RPBE ΔSCF on r2SCAN+rVV10 geometries predicts that a C atom (in C4H10AlO; bonded to H, O and 2 C) of reacted AlMe2(OiPr) (split into C4H10AlO (on Mo) and CH3 (on Mo)) on clean Mo(110) (adsorption density 0.89 nm⁻²) (remark: not checked against measurements; other products may be lower) has a core-level C 1s binding-energy shift (relative to C bonded to H, O and 2 C in gaseous AlMe2(OiPr), after adding the adsorbate-free surface's work function) of -0.70 eV.